[vdW-DF3-opt2] PdRe₂O₈ (C2): density = 5.87 g cm⁻³
[r2SCAN] Zn₂InAl₃O₈ (R3̄m): density = 5.27 g cm⁻³, cohesive energy per atom = 5.32 eV atom⁻¹
[r2SCAN] ZnBe₂Te₃ (Cmc2₁): density = 5.27 g cm⁻³, formation energy with respect to competing phases = 11 meV/atom, cohesive energy per atom = 3.14 eV atom⁻¹
[r2SCAN] Hf₂Zr₂Os₂PdPtSb₄ (Pmm2): density = 11.14 g cm⁻³, formation energy with respect to competing phases = 6 meV/atom, cohesive energy per atom = 5.86 eV atom⁻¹
[r2SCAN] Sr₄TiTa₃O₁₂ (P4/mmm): density = 7.31 g cm⁻³, formation energy with respect to competing phases = 38 meV/atom, cohesive energy per atom = 6.72 eV atom⁻¹, density of states at the Fermi energy = 0.23 per eV per atom
[r2SCAN] MgBeSi (P6₃/mmc): density = 2.19 g cm⁻³, formation energy with respect to competing phases = 110 meV/atom, cohesive energy per atom = 3.38 eV atom⁻¹, density of states at the Fermi energy = 0.13 per eV per atom
[r2SCAN] Lu3Sc4MgIr8 (Pm-3m): density = 13.78 g cm⁻³, formation energy with respect to competing phases = 16 meV/atom, cohesive energy per atom = 6.48 eV atom⁻¹, density of states at the Fermi energy = 0.18 per eV per atom
[PBEsol] TaCrB₂ (Amm2): density = 10.88 g cm⁻³, formation energy with respect to competing phases = 85 meV/atom, density of states at the Fermi energy = 0.56 per eV per atom
[r2SCAN] Pd₂AgZn (I4/mmm): density = 10.62 g cm⁻³, formation energy with respect to competing phases = 60 meV/atom, cohesive energy per atom = 3.45 eV atom⁻¹, density of states at the Fermi energy = 0.21 per eV per atom
[r²SCAN+U] Rb₃NiO₂(O₂) (C2/m): density = 3.87 g cm⁻³, formation energy with respect to competing phases = 43 meV/atom
[r2SCAN] LiBi₂ (Pnnm): density = 8.27 g cm⁻³, formation energy with respect to competing phases = 165 meV/atom, cohesive energy per atom = 2.16 eV atom⁻¹, density of states at the Fermi energy = 0.41 per eV per atom
[r2SCAN] Gd2MoO6 (C2/c): density = 7.06 g cm⁻³, formation energy with respect to competing phases = -51 meV/atom, cohesive energy per atom = 6.56 eV atom⁻¹